DFT results

r²SCAN run on BiO₃Pd (P2₁/m, no. 11) finished: shear modulus G = 55.0 GPa, elastic modulus = 146 GPa, ν = 0.32, crystallographic density Dx = 9.34 g cm⁻³, bulk modulus under hydrostatic loading = 130 GPa, elastic anisotropy (universal index) = 0.95
r²SCAN run on As₂GaK₂Li (Cmce, no. 64) finished: shear modulus G = 19.7 GPa, elastic modulus = 47.9 GPa, ν = 0.22, crystallographic density Dx = 3.41 g cm⁻³, bulk modulus under hydrostatic loading = 27.6 GPa, elastic anisotropy (universal index) = 0.66
r²SCAN run on Ca2Ni3IrGe4 (P-4m2) finished: shear modulus G = 57.5 GPa, elastic modulus = 148 GPa, ν = 0.29, crystallographic density Dx = 7.50 g cm⁻³, bulk modulus under hydrostatic loading = 117 GPa, elastic anisotropy (universal index) = 0.17
r²SCAN run on AuMoPd₆ (P4/mmm, no. 123) finished: shear modulus G = 74.5 GPa, elastic modulus = 198 GPa, ν = 0.33, crystallographic density Dx = 12.7 g cm⁻³, bulk modulus under hydrostatic loading = 194 GPa, elastic anisotropy (universal index) = 0.45